Calculated properties

At the WC level, hexagonal Mg3BN3(0001) (No. 176) (6.7 Å film) shows an electron affinity χ of 2.88 eV.

According to r2SCAN, a neutral La antisite on the Rh site (La_Rh) in tetragonal RhLaSiN (No. 129) (32-atom cell) has a mean outward relaxation of the nearest neighbours around the defect of 0.343 Å and a greatest distance moved by any host atom of 0.563 Å.

At the MEAM (force field) level, triclinic Co7FeMn2 (No. 1) shows a Hill shear modulus of 48.87 GPa, a Young's modulus E in the Hill approximation of 135.2 GPa, a maximum phonon frequency at Γ (simulation cell) of 313.7 1/cm, a mixing energy relative to MnFe4 and MnCo4 in the C2/m structure of -30.24 meV per atom, a VRH Poisson's ratio of 0.384 and a longitudinal sound velocity v_l (polycrystalline) of 5.508 km/s.

According to r2SCAN, Co2Ge (Pnma) has a mean atomic volume of 11.3 A^3/atom.

According to MACE-MPA-0 (machine-learned potential), a neutral Mo antisite on the Ni site (Mo_Ni) in tetragonal NiRhFeMo (No. 119) (36-atom cell, from the pure elements) has a formation energy E_f of 0.97 eV.

At the r2SCAN level, orthorhombic ordered Mg0.4Cd0.6S0.2Te0.8 (No. 44) shows a calculated band-gap energy of 1.43 eV.

According to PBEsol, monoclinic In2GeTe6(100) (No. 15) (12.4 Å film) has an electron affinity χ of 4.52 eV.

According to r2SCAN+rVV10, Hf2CSb (R-3m) has an electronic density of states near the Fermi level (within about 0.2 eV) of 0.461 states/eV per atom and an average band velocity magnitude at E_F of 5.568 10⁵ m/s.

At the r2SCAN level, rhombohedral Ga4Co3(0001) (No. 166) (19.2 Å film) shows a surface formation energy of 1.51 J/m2.

According to HSE06, a neutral vacant N site (Va_N) (site 1 of 4) in monoclinic AlSc4YN6 (No. 12) (36-atom cell, from the pure elements) (remark: doubtful: it includes the strain energy of another functional's geometry) has a formation energy E_f of 3.46 eV.

At the PBEsol level, a neutral Zr antisite on the Mo site (Zr_Mo) (site 1 of 3) in trigonal Mo3TiZr2N6 (No. 149) (36-atom cell) shows an electronic density of states near the Fermi level (within about 0.4 eV) of 0.328 states/eV per atom.

According to MACE-MPA-0 (machine-learned potential), tetragonal InLaOSe2 (No. 129) has a formation energy per atom of -1.87 eV atom⁻¹.